Computed values

Compound, Space group, System, Method, Remark, Result
ruthenium, P6₃/mmc, Ir replacing Ru at the coherent twin interface with (101̄2) twin plane, PBEsol on r2SCAN geometries, not checked against measurements, "ΔE_seg (smaller-volume site in the fault plane, negative = segregation favored) 0.074 eV; E_seg at the most stable site near the fault, negative for binding 0.017 eV"
silicon carbide, P6₃mc, "one Ge atom in place of C at a (4,4) stacking fault (quadruple Shockley type) on the (0001) plane, 4H polytype, Zhdanov numbers counted towards the Si face, charge 0", PBEsol on rescaled r2SCAN geometries (VASP), not checked against measurements, segregation energy E_seg from a cubic site in the bulk to the site nearest the stacking-fault plane (negative values indicate attraction) -0.003 eV